Compound & Space group & Case & Method & Remark & Result \\
\hline
gas-phase reaction Sc(NHMe)3 → Sc(NHMe)2 + NHMe & - & - & a collision-limit estimate on r²SCAN-D4//PBE0-D3(BJ) & not checked against measurements & log10 of the upper limit to the high-pressure-limit rate constant (s⁻¹) at 200 °C -21.9; log10 of the upper limit to the high-pressure-limit rate constant (s⁻¹) at 300 °C -14.8; log10 of the upper limit to the high-pressure-limit rate constant (s⁻¹) at 400 °C -9.8 \\
IGZO & P2/m & H–O defect pair ($\mathrm{H_{i}}$–$\mathrm{O_{i}}$), S = 1/2 center in charge state 0, symmetry close to C1, host with ordered rows of Ga and Zn & DD-PBE0 on HSE06 geometries & this charge is never the stable one & spin population summed over all Ga atoms -0.01 electrons; spin population summed over all H atoms 0.00 electrons; spin population summed over all In atoms 0.00 electrons; spin population summed over all O atoms 1.00 electrons; spin population summed over all Zn atoms 0.01 electrons \\
the gas-phase dissociation RuCp(SiH3)(CO) → RuCp(CO) + SiH3 & - & - & r²SCAN-D4//ωB97X-D3(BJ) & not checked against measurements & D_0 3.39 eV \\
isolated neutral N–Au diatomic system & - & classical trajectories on the repulsive branch of the lowest potential curve found, at the stated c.m. energy & scalar-relativistic PBE0 & not checked against measurements & elastic momentum-transfer cross section Q$_{m}$ at 100 eV 2.83 Å²; elastic momentum-transfer cross section Q$_{m}$ at 300 eV 1.74 Å²; elastic momentum-transfer cross section Q$_{m}$ at 1000 eV 0.909 Å²; elastic momentum-transfer cross section Q$_{m}$ at 3000 eV 0.434 Å² \\